DFT results

Within ωB97X-D3(BJ), gaseous ZrCl3(StBu) (name: (tert-butanethiolato)trichlorozirconium) is found to have a ZPVE of 3.500 eV.

OsHfSi (Ima2) (r2SCAN-relaxed structure, c < a < b) was studied in PBEsol, where its G/A (ballistic) across (111) equals 0.256 ×10¹⁵ S/m².